First-principles data

compound  functional  log₁₀(ρ_c in Ω·cm²)
Ga-doped a-Ti₀.₅₀(Si,Ge)0.50/Si₀.₅Ge₀.₅ contact sample 3 (dopant on Si site 2, plane 2, coordination: 2 Ge + 2 Si)  a tunnelling model on HSE06+SOC  -9.00
sample 9 of silicon contacted by amorphous Ti₀.₅₀Si₀.₅₀ with the Si atom at site 4 of plane 2 (adjacent to 2 Ti and 4 Si) replaced by In  a tunnelling model on r2SCAN (VASP, relaxed)  -8.89